Computed values

compound  symmetry  case  theory  remark  result
cubic Y2O3  Ia-3  Cu on Y's site, on the Y site with 6 O neighbours at a mean 2.28 Å, net spin 1 μB at charge -1 and 0 μB at charge -2  HISS  it has rearranged away from the named sites; the host also self-traps holes; from an extrapolated curve; such barriers missed their lab check, and real ones can be far lower  classical barrier to hole trapping by the defect in charge state -2, from configuration-coordinate curves 1.40 eV
o-hafnia  No. 29  O-site C (CO), O site with 4 Hf ligands, mean bond length 2.18 Å, net spin moment 0 μB when the charge is +2 and 1 μB when it is +1, metastable geometry at charge +1  r2SCAN meta-GGA  it has rearranged away from the named sites; from an extrapolated curve; such barriers missed their lab check, and real ones can be far lower  electron capture barrier Eb (classical, CCD, initial charge state q = +2) 0.02 eV
ordered Hf0.5Zr0.5O2  No. 7  interstitial N atom (N_{i}), spin magnetic moments of 0 and 1 μB in charge states +5 and +4, respectively, metastable in charge state +5  HISS  a lower electronic state was found; one charge is never the lowest (negative U); an unsure charge correction; a lower structure may be missing; the host also self-traps holes; such barriers missed their lab check, and real ones can be far lower  classical barrier to hole trapping by the defect in charge state +4, from configuration-coordinate curves 0.24 eV; Marcus hole-capture barrier, q = +4 0.19 eV
diamond cubic silicon  -  Al–C complex (Al_{Si}–C_{i}), spin magnetic moments of 0 and 1 μB in charge states +1 and 0, respectively, metastable in charge state 0  r2SCAN meta-GGA  it has rearranged away from the named sites; the same atoms are lower as another defect; from an extrapolated curve; such barriers missed their lab check, and real ones can be far lower  electron capture barrier Eb (classical, CCD, initial charge state q = +1) 1.16 eV
low quartz (silica)  -  B–vacancy complex (BSi–VO), total magnetization (μB): 1 for q = 0, 0 for q = -1  HISS  the pair isn't bound at some charges; one vibration describes it poorly; the carrier moves to other atoms on the way, and a lower barrier may exist; such barriers missed their lab check, and real ones can be far lower  classical barrier to hole trapping by the defect in charge state -1, from configuration-coordinate curves 2.12 eV; Marcus hole-capture barrier, q = -1 1.17 eV
α-gallium nitride  -  P–F complex (P_{N}–F_{i}), spin magnetic moments of 0 and 1 μB in charge states +3 and +2, respectively, metastable in charge state +2  HSE06 hybrid DFT  it has rearranged away from the named sites; one charge is never the lowest (negative U); such barriers missed their lab check, and real ones can be far lower  classical barrier to hole trapping by the defect in charge state +2, from configuration-coordinate curves 0.45 eV
rutile TiO2  P42/mnm  Ir on Ti's site, net spin 2 μB at charge +1 and 1 μB at charge 0  r2SCAN meta-GGA  depends on the cell's size; such barriers missed their lab check, and real ones can be far lower  electron capture barrier Eb (classical, CCD, initial charge state q = +1) 0.20 eV; Marcus barrier for conduction-band electron capture by the +1 charge state 0.16 eV
4H-SiC  P63mc  Si on C's site next to interstitial H, on the hexagonal site of C, net spin 0 μB at charge +1 and 1 μB at charge 0, in a metastable form at charge +1  HISS  one charge is never the lowest (negative U); one vibration describes it poorly; from an extrapolated curve; such barriers missed their lab check, and real ones can be far lower  electron capture barrier Eb (classical, CCD, initial charge state q = +1) 0.04 eV; Marcus barrier for conduction-band electron capture by the +1 charge state 0.00 eV; classical barrier to hole trapping by the defect in charge state 0, from configuration-coordinate curves 1.52 eV; Marcus hole-capture barrier, q = 0 0.17 eV